First-principles data

Formula; Symmetry; Functional; Remark; net magnetization [Bohr magnetons per atom]
Pt2Sm2O7 pyrochlore; -; r2SCAN; 4f moments left out; 0.0
rhombohedral Ge31TcTe8Se24; R3m, #160; r²SCAN+rVV10; -; 0.0
monoclinic Zr-Pd-Cu-Au compound Zr5Pd5Cu2Au8; P2/c, #13; r2SCAN; -; 0.0
orthorhombic lithium bismuth oxide (LiBiO2); Ibam, #72; r²SCAN+rVV10; -; 0.0
Al2Ti7O15; C2/m; r2SCAN; the magnetic order is undecided; 0.1
tetragonal tantalum arsenide (TaAs); I41md, #109; r2SCAN; -; 0.0
Mg27Cd8SnTe36; Pm; HSEsol; -; 0.0
orthorhombic tungsten oxide (WO3); Pmn21, #31; r2SCAN; -; 0.0
La2Pt4In3; Cmce; r2SCAN; -; 0.0
hexagonal Sr-La-Cu compound SrLaCu4; P6/mmm, #191; r2SCAN; -; 0.0
orthorhombic strontium tungsten nitride (Sr3WN4); Pmn21, #31; r²SCANh; -; 0.0
hexagonal calcium lanthanum silicide (Ca2La3Si3); P63/mcm, #193; PBEsol; the magnetic order is undecided; 0.1
orthorhombic terbium magnesium aluminum telluride (TbMgAlTe4); Pnma, #62; r²SCAN+rVV10; 4f moments left out; 0.0
monoclinic NiI2O6; P21, #4; r²SCAN+U; -; 0.0
In7Re(BO3)8; P-1; r2SCAN; the magnetic order is undecided; 0.1
tetragonal Sc5Si4N5; P4/mmm, #123; r2SCAN; -; 0.0